Simulation summary

FeAsSe (P21/c); r²SCAN+rVV10; mass per unit volume 7.48 g/cm3; energy above the convex hull of competing phases 30 meV per atom; cohesive energy E_c 3.80 eV atom⁻¹ [measured: density = 7.24 g/cm³ (arsenopyrite type, 298 K, X-ray density)]
SnSe2S (P21/m); r²SCAN+rVV10; mass per unit volume 4.92 g/cm3; cohesive energy E_c 3.19 eV atom⁻¹
Ba2SrUO6 (P21/c); r²SCAN; mass per unit volume 6.63 g/cm3; energy above the convex hull of competing phases -31 meV per atom; cohesive energy E_c 6.18 eV atom⁻¹
Ag2InGaTe2Se2 (C2); r²SCAN+rVV10; mass per unit volume 5.86 g/cm3; energy above the convex hull of competing phases 24 meV per atom; cohesive energy E_c 3.20 eV atom⁻¹